Computed values

* VPt2Se4Te2 in C2/m, +0.8% uniaxial strain along [010]: PBE+D3(BJ) magnetic moment per atom 0.18 Bohr magnetons per atom